formula  space group  case  theory  remark  result
GdNiAl2  Cmcm  -  r2SCAN  -  modulus of rigidity 54 GPa; tensile modulus 135 GPa
orthorhombic ordered Mg<sub>0.5</sub>Zn<sub>0.5</sub>S  #33  -  r2SCAN  -  formation energy -1.31 eV per atom
Rb2ZrTe3  P21/c  -  HSE06  -  calculated bandgap energy 0.80 eV
monoclinic Y<sub>2</sub>GaCrO<sub>6</sub>  #14  -  r2SCAN  -  net magnetic moment μ 0.30 Bohr magnetons per atom
tetragonal ThGeTe(001) surface  #139  -  r2SCAN  -  surface formation energy 0.25 J/m2
Cu16Hg7RuSi8Te24S8  Cm  (100) surface  r²SCAN+rVV10  -  surface formation energy 0.52 J/m2
tetragonal YNi<sub>4</sub>Ge<sub>2</sub>  #136  -  r2SCAN  -  mean energy for a set of vacant lattice sites 1.42 eV
orthorhombic BaCaHgTe<sub>3</sub>  #63  -  r²SCAN+rVV10  -  formation energy -1.39 eV per atom
orthorhombic CaNi<sub>2</sub>Hg  #51  -  r2SCAN  -  volumetric mass density 8.47 g/cm³; formation energy with respect to competing phases 52 meV atom⁻¹; cohesive energy (E<sub>coh</sub>) 3.21 eV per atom; density of states at the Fermi energy 0.70 per eV per atom
monoclinic Ag<sub>16</sub>Be<sub>7</sub>NiGe<sub>8</sub>S<sub>32</sub>  #5  -  r²SCANh  the magnetic order is undecided  highest magnetic moment on any atom 1.50 μ_B; saturation magnetisation μ_0M_s 0.02 T
orthorhombic LuMgCrS<sub>4</sub>  #74  -  HSE06  -  calculated bandgap energy 2.42 eV
cubic Nb<sub>3</sub>Cd<sub>2</sub>N  #213  -  r2SCAN  -  formation energy -0.43 eV per atom